KZnBe3F9 (space group P-6c2); r2SCAN; elastic constant C11: 83.9 GPa; elastic constant C12: 33.2 GPa; elastic constant C13: 39.0 GPa; elastic constant C33: 86.6 GPa; elastic constant C44: 23.2 GPa
vanadium diphosphide (VP2) (space group C2/m); r2SCAN; elastic constant C44: 161 GPa; elastic constant C55: 128 GPa; elastic constant C66: 120 GPa; elastic constant C15: 2.2 GPa; elastic constant C25: 20.3 GPa; elastic constant C35: -16.6 GPa